Formula; Space group; System; Theory; Result
Y3SnC; Pm-3m; Cd substituting for Sn, 1 in 8; MACE-MPA-0 (machine-learned potential); energy of substitution 1.47 eV
AlGaIn₂Te₄; I4̄2m; neutral Te-on-Ga antisite defect, 32-atom simulation cell; r2SCAN meta-GGA; calculated energy gap between occupied and unoccupied states 0.000 eV